Simulation summary

crystal, space group, method, remark, density of states within about 0.2 eV of the Fermi level [states/eV per atom]
hexagonal NbAs, "P63mc, hexagonal", DFT (PBE), doubtful, 0.640